Computed values

r²SCAN run on V4B8H (Fmm2), no spin finished: calculated bandgap = 0.00 eV
r²SCAN run on Al9BaFe2H2 (No. 65) finished: calculated bandgap = 0.00 eV